Simulation summary

r²SCAN+rVV10//rev-vdW-DF2 predicts that Ru(dmbd)(CO)3 adsorbed on Ru(10-15) precovered with 5.9 O per nm² (1.69 nm² cell, dmbd: 2,3-dimethylbutadiene) (remark: the same calculation in rev-vdW-DF2 missed its lab check on clean surfaces; it may split as it lands; the search may have missed a lower arrangement of the layer; it binds differently on the clean surface) has a ΔΔE_ads vs. clean surface (positive = weaker binding) of 1.75 eV.
rev-vdW-DF2 predicts that the Si3H8* → SiH3SiHSiH3* + H* step on a NiSi(111) slab with Ni/Si termination and 1.9 acac per nm² already adsorbed (1.54 nm² cell, acac: acetylacetonate) (remark: this method missed its lab check on clean surfaces' barriers; an adsorbed state may be short-lived) has an activation energy from the adsorbed reactant of 0.01 eV.
ωB97M-V//r²SCAN+rVV10 gives SF6 adsorbed on GaN(0001), with OH on three in four of the top Ga atoms and H2O on the rest (coverage 0.95 per nm², intact) (remark: not checked against measurements; the slab has an unscreened polarization field; the surface is metastable, as it has a lower form) an adsorption energy, negative when adsorption is favourable of -0.22 eV.
PBEsol on HSE06 geometries gives S on O's site next to interstitial Cu in monoclinic HfO2 in P21/c (charge 0, spin 1/2, on the O site with 3 Hf at a mean 2.08 Å, about C1 symmetry, nucleus: O with 1 Cu at 1.98 Å and 3 Hf at 2.10 to 2.18 Å, 1.98 Å from the atom with the most spin) (remark: this charge is never the stable one) a ¹⁷O isotropic hyperfine coupling constant of -22.5 MHz, an anisotropic ¹⁷O hyperfine coupling constant b (A∥ = a + 2b) of -9.26 MHz, an oxygen-17 quadrupole coupling constant (QCC) of -2.10 MHz and a Voronoi spin population of the atom of 0.061 electrons.
DD-PBE0 on HSE06 geometries gives a complex of F incorporated on the O sublattice and Ti incorporated on the Hf sublattice in hafnium(IV) silicate in I4_1/amd (charge 0, spin 1/2, about Cs symmetry, nucleus: Ti with 7 O at 2.01 to 2.33 Å, part of the defect and with the most spin) (remark: transition-metal guests' couplings missed their lab check; much of the isotropic part may be the PAW potential's error; the orbital term is left out, and may be large) an isotropic hyperfine parameter a for ⁴⁷Ti of 46.2 MHz.
ωB97M-V/SMD//B3LYP-D4 predicts that the second intermediate in the aqueous cleavage of the Ge-Ge bond of GeH2(GeH3)-GeH3 (a cluster model of germanium) by F⁻ (4 further explicit waters, etchant at 1 mol/L, direct path with no adduct; at this point: with the bond broken and a new group on the center) has an intrinsic atomic orbital (IAO) charge on the Ge center of 0.70 e and a partial charge on the leaving germanium from intrinsic atomic orbital analysis of -0.41 e.
HSE06 on r²SCAN geometries predicts that an O atom (bonded to 1 Ga and 3 Zn; 2.77 Å from the defect) at interstitial H (charge +1; as a hydroxyl; nearest metals Zn at 2.3 Å, Zn at 2.3 Å, Zn at 2.4 Å, Zn at 2.6 Å and Zn at 2.9 Å) in a-GaZnO (Ga:Zn = 1:5) (remark: such values missed their lab check; a learned potential made the glass) has an electric quadrupole coupling constant C_Q of the O-17 nucleus of -3.36 MHz.
DD-RSH-CAM predicts that Y incorporated on the Ti sublattice in lead zirconate titanate 50/50 in R3m (remark: this charge state isn't settled) has a nearest-neighbour Y–O distance, charge state +1 of 2.11 Å and a displacement of Y from the lattice site in charge state +1 of 0.14 Å.
r2SCAN gives a complex of Ti incorporated on the Mg sublattice and H in an interstitial position in magnesium monoxide in Fm-3m (charge 0, C3v symmetry, atom: the defect's H, with 1 Ti, 3 Mg and 3 O as neighbours) a single-atom spring constant k_max along the stiffest direction with all other atoms clamped of 15.3 eV/Å², a middle eigenvalue of the on-site force-constant matrix with all other atoms held fixed of 8.83 eV/Å², a lowest eigenvalue of the single-atom Hessian (all other atoms frozen) of 8.43 eV/Å² and a H − D isotopic difference in harmonic zero-point vibrational energy (ZPVE) of 91 meV.
DD-r²SCAN predicts that N on O's site next to interstitial H in wurtzite ZnO in P63mc (net spin 1 μB at charge +1 and 0 μB at charge 0, in a metastable form at charge +1) (remark: from an extrapolated curve; such values missed their lab check) has an E(q = +1, R_eq of q = 0) − E(q = +1, R_eq of q = +1) of 0.92 eV.
HISS gives Mn incorporated on the Y sublattice in cubic yttrium sesquioxide (on the Y site with 6 O neighbours at a mean 2.28 Å, net spin 3 μB at charge +1 and 4 μB at charge 0) (remark: such values missed their lab check) an E(q = +1, R_eq of q = 0) − E(q = +1, R_eq of q = +1) of 1.55 eV, a S_HR in charge state +1, from the geometry of charge state 0 of 34, an effective phonon energy ħΩ in charge state +1, along the +1/0 configuration coordinate of 42 meV, an E(q = 0, R_eq of q = +1) − E(q = 0, R_eq of q = 0) of 1.79 eV, a S_HR in charge state 0, from the geometry of charge state +1 of 51 and an effective phonon energy ħΩ in charge state 0, along the +1/0 configuration coordinate of 32 meV.
HSE06//r²SCAN+rVV10 predicts that the reaction 1/2 S2(g) → S(surface) on initially bare 4H-SiC(11-20) slab + 14.9 S nm⁻² (1.07 nm² cell) (remark: r2SCAN+rVV10 missed its lab check on metals; a rebuilt layer, which a real surface needn't reach) has an average ΔE of reaction over the coverage range from zero to the present coverage of -1.27 eV and a coverage-averaged reaction energy, 7.5 nm⁻² → this coverage of -0.49 eV.
r2SCAN predicts that C on Ge's site next to interstitial F in diamond-cubic Ge in Fd-3m (at the measured lattice, charge +1, Cs symmetry, local vibrational mode: the highest of 4) has a harmonic vibrational frequency of 587 cm^-1, a harmonic vibrational frequency (64-site supercell, single k-point) of 576 cm^-1 and a harmonic vibrational wavenumber after ¹²C → ¹³C isotopic substitution of the defect's C of 567 cm^-1.
r2SCAN gives an In atom (neighbours O at 2.06, 2.15, 2.18, 2.19, 2.20 and 2.29 Å; nearest metal Ga at 3.00 Å; 3.15 Å from the defect) at interstitial H (charge +1; as a hydroxyl; nearest metals Ga at 2.5 Å, Ga at 2.6 Å, Ga at 2.8 Å, Ga at 2.9 Å and In at 3.1 Å) in a-InGaO (In:Ga = 1:2) (remark: not checked against measurements; a learned potential made the glass; includes a lasting rearrangement of the glass; without the cell's charged background, about 0.2 eV higher per unit of positive charge; with the core hole its sign may differ) an initial-state In 1s core-level shift (CLS) from the mean In binding energy in the defect-free film of -0.21 eV and a ΔE_B(In 1s, initial state) with respect to the same site in the defect-free cell of 0.37 eV.
r²SCAN+rVV10 + SOC predicts that Fe adatom on a freestanding 2H-MoTe2 monolayer (remark: the same atoms are lower as another defect; such values missed their lab check) has a transition level ε(+/0) measured from the VBM of 0.40 eV, a transition level ε(+/0) measured down from the CBM of 0.64 eV, a (+1/0) charge transition level relative to the vacuum level of -4.55 eV, a transition level ε(0/−) measured from the VBM of 1.27 eV, a transition level ε(0/−) measured down from the CBM of -0.23 eV and a (0/-1) charge transition level relative to the vacuum level of -3.68 eV.
r²SCAN+rVV10 predicts that an isolated Co adatom on Mo(110) with 25% Au in the top layer (remark: this method missed its lab check on metal adatoms; functionals disagree on its spin; the added element's arrangement is assumed) has an adatom adsorption energy E_ads (gas-phase atom as zero, negative if bound) of -4.199 eV.
r2SCAN predicts that an O atom (bonded to 2 In, 1 Ga and 1 Zn; 3.91 Å from the defect) at an O vacancy (charge +2; the missing O was bonded to 1 In and 2 Ga; nearest metals Ga at 1.9 Å, In at 2.0 Å, Ga at 2.2 Å, In at 2.9 Å and Ga at 3.6 Å) in amorphous In-Ga-Zn oxide (In:Ga:Zn = 2:3:1) (remark: not checked against measurements; a learned potential made the glass; includes a lasting rearrangement of the glass; without the cell's charged background, about 0.2 eV higher per unit of positive charge; with the core hole its sign may differ) has an initial-state O 1s core-level shift (CLS) from the mean O binding energy in the defect-free film of -0.22 eV and a ΔE_B(O 1s, initial state) with respect to the same site in the defect-free cell of 0.33 eV.
r²SCAN+rVV10//rev-vdW-DF2 predicts that an adlayer of MeCp on Al-terminated D023-ZrAl3(110) (2.45 nm² cell) (remark: not checked against measurements) has an average formation energy per adsorbate at a coverage of 2.9 nm⁻², relative to gas-phase CH4 and H2 of 6.31 eV, an average formation energy per adsorbate at a coverage of 4.1 nm⁻², relative to gas-phase CH4 and H2 of 6.60 eV and an average formation energy per adsorbate at a coverage of 4.5 nm⁻², relative to gas-phase CH4 and H2 of 6.83 eV.
r2SCAN predicts that an In atom (bonded to 6 O; 3.72 Å from the defect) at interstitial H (charge +1; as a hydroxyl; nearest metals Zn at 2.5 Å, In at 2.7 Å, Zn at 2.7 Å, In at 2.8 Å and In at 3.5 Å) in amorphous oxide with a metal composition of In:Ga:Zn = 2:1:2 (remark: not checked against measurements; a learned potential made the glass; includes a lasting rearrangement of the glass; without the cell's charged background, about 0.2 eV higher per unit of positive charge; with the core hole its sign may differ) has an initial-state In 1s core-level shift (CLS) from the mean In binding energy in the defect-free film of -0.19 eV and a ΔE_B(In 1s, initial state) with respect to the same site in the defect-free cell of 0.12 eV.
LAK ΔSCF on r²SCAN geometries gives an O atom (bonded to 1 Si at 1.69 Å, 1 Al at 1.84 Å and 1 Ta at 2.23 Å; bonded to the added Si; 2.1 Å into the amorphous Al2O3 from the electrode's outer plane) at Si on Al's site (2.9 Å into the amorphous Al2O3 from the electrode's outer plane) in a stack of a-Al2O3 between two TaN(001) contacts (4.8 extra O/nm²) (remark: atoms' shifts narrowly missed their lab check; one small model of the interface; the stack has a lower, rebuilt form) a ΔBE (O 1s, same atom, with defect minus without) of 0.92 eV.
optB86b-vdW on r²SCAN geometries gives dissolved K in W in Im-3m (remark: the same calculation in r2SCAN missed its lab check on differences between solutes) an equilibrium activation enthalpy of vacancy-assisted diffusion, with its most stable site as the zero of energy of 4.48 eV.
r2SCAN predicts that Os diffusion via vacancies in niobium(III) nitride in P-6m2 (on Nb's site, paired with a vacancy of Nb, rich limits set by the pure elements or spontaneous vacancies, ignoring other compounds) (remark: this method missed its lab check; diffusion in real samples may be far faster) has a Q with thermal equilibrium vacancies (Nb-rich limit) of 5.82 eV and a Q with thermal equilibrium vacancies (N-rich limit) of 3.16 eV.
LAK on r²SCAN geometries gives a Ga atom (bonded to 4 O; 3.41 Å from the defect) at an O vacancy with one H 2.5 Å away (charge -1; as H on metal; the missing O was bonded to 2 In, 1 Ga and 1 Zn; the metals nearest to the vacant site are In at 1.8 Å, In at 1.9 Å, Ga at 2.3 Å, Zn at 2.5 Å and Zn at 3.7 Å) in amorphous oxide with a metal composition of In:Ga:Zn = 1:3:2 (remark: such values missed their lab check; a learned potential made the glass; metals trap two of the electrons, and in HSE06 such forms are almost never as stable as charge +1) a nuclear quadrupole coupling constant C_Q of ⁷¹Ga of 14.0 MHz.
harmonic transition-state theory on optB88-vdW//rev-vdW-DF2 gives the reaction Al(C2H5)2* → Al(C2H5)* + C2H5* on Al-terminated Ni2Al3(10-11) (remark: the same calculation in rev-vdW-DF2 missed its lab check on barriers; the saddle has no imaginary mode on a rigid slab) a decadic logarithm of the forward rate coefficient in s⁻¹ at 200 °C of 12.3, a decadic logarithm of the forward rate coefficient in s⁻¹ at 300 °C of 12.3, a decadic logarithm of the forward rate coefficient in s⁻¹ at 400 °C of 12.3 and a log10 of the reverse rate coefficient in s⁻¹ per surface site at 300 °C, for unit coverages of the reacting species of 6.0.